Pd5Ag2Bi [C2/m], neutral palladium-on-bismuth antisite, supercell of 32 atoms by DFT (r2SCAN) → mean outward relaxation of the nearest neighbours around the defect -0.050 Å, maximum host-atom displacement Δr_max 0.085 Å
Ti2Co3Al [Cmmm], substitutional zirconium on the titanium site, 1 in every 8 substituted by MACE-MPA-0 (machine-learned potential) → substitution energy 0.5 eV